Compound & Method & Remark & log10 of the doping limit in cm⁻³ \\
\hline
crystal of GaAs with zinc doping of 10^17.4 per cm³, thermally annealed at 400 °C following 700 °C growth at anion share 0.38 under hydrogen at 10^−1 bar & HSE (33% exact exchange) defect and phase energies with PBEsol corrections in mass action & in holes, at the solubility limit & 19.62 \\
GaSe, doped with 10^17.68 cm⁻³ Cd, grown at 900 °C with anion share 0.77 & VASP (PBEsol with hybrid band edges) & in holes, at the solubility limit & 16.30 \\
Ge grown at 800 °C and doped with Ga to 10^20.12 cm⁻³ & HSE (25% exact exchange in Si, 33% in Ge) defect energies in mass action & in holes, at the solubility limit & 20.64 \\
WS2, doped with 10^18.5 cm⁻³ Ta, grown at 800 °C with anion share 1 & VASP (PBEsol with hybrid band edges) & in holes, at the solubility limit & 19.09 \\
4H-SiC crystal grown in hydrogen (10^−1 bar, 2000 °C, anion share 1) with Al incorporated at 10^19 cm⁻³ and then heat-treated at 1200 °C & HSE06 defect energies in mass action & hydrogen from H2 or its compound with the anion, whichever gives it the lower chemical potential; in holes, at the solubility limit & 19.03 \\
aluminum-doped 4H-SiC with a doping concentration of 10^20.65 cm⁻³, grown at 2200 °C, an anion share of 1 and a hydrogen pressure of 10^0 bar & our DFT code (r²SCAN) & hydrogen from H2 or its compound with the anion, whichever gives it the lower chemical potential; in holes, at the solubility limit & 20.65 \\
crystal of ZnTe with arsenic doping of 10^20.2 per cm³, thermally annealed at 500 °C following 1000 °C growth at anion share 0.5 under hydrogen at 10^−1 bar & VASP (PBEsol with hybrid band edges) & in holes, at the solubility limit & 19.23 \\
900 °C-grown Ge_(1−x)Si_x:B (x = 50%, B concentration 10^18.7 cm⁻³) & VASP (PBEsol with hybrid band edges) & in holes, at the solubility limit & 19.31 \\
carbon-doped GaAs grown at 550 °C and anion share 0.6 with a dopant concentration of 10^15.5 cm⁻³ & HSE (33% exact exchange) defect and phase energies with PBEsol corrections in mass action & in holes, at the solubility limit & 9.987 \\
crystal of SnS with sodium doping of 10^18.1 per cm³, thermally annealed at 350 °C following 350 °C growth at anion share 1 under hydrogen at 10^−4 bar & VASP (PBEsol with hybrid band edges) & hydrogen from H2 or its compound with the anion, whichever gives it the lower chemical potential; in holes, at the solubility limit & 19.86 \\
Si, doped with 10^20.36 cm⁻³ Ga, grown at 1200 °C & HSE (25% exact exchange in Si, 33% in Ge) defect energies with mass action & in holes, at the solubility limit & 20.06 \\